Compound, Symmetry, System, Method, Modulus of rigidity [GPa], Modulus of elasticity [GPa]
Ga₁₆Pd₇Sc₆, Fm3̄m, -, DFT (r2SCAN), 38, 104
GeHf, Pnma, -, DFT-PBEsol, 75, 191
TmAgMo2O8, P4/nnc, no spin, DFT (r2SCAN), 31.5, 83.3
AuLiS, Fddd, -, DFT (r2SCAN), 13, 35
Pb₃SnTe₄, R3̄m, -, r²SCAN+rVV10, 28, 71
Ba₃Ir₂O₉Zr, P6₃/mmc, -, DFT (r2SCAN), 73, 188
BeCo₈Nb₈O₄₈Sr₁₅, P1, -, r²SCAN+U, 109, 272
Al₃₁O₄₈Rh, R3, -, DFT (r2SCAN), 160, 398
CoSb₂Sc₃, Pnma, -, DFT (r2SCAN), 41, 104
Ca₂N₂Pb, P4₂/mbc, -, DFT (r2SCAN), 49, 120
AlMnNi₆, P4/mmm, -, DFT (r2SCAN), 98, 250
NaCaAsO4, Pnma, -, DFT (r2SCAN), 36, 92
BaCuFSe, P4/nmm, -, DFT (r2SCAN), 22, 58
Hf₅Sc, P6̄2m, -, DFT (r2SCAN), 61, 153
Hf3Fe2Si3, Cmcm, -, DFT (r2SCAN), 101, 250
Ga₂GeKPd, C222₁, -, r²SCAN+rVV10, 33, 85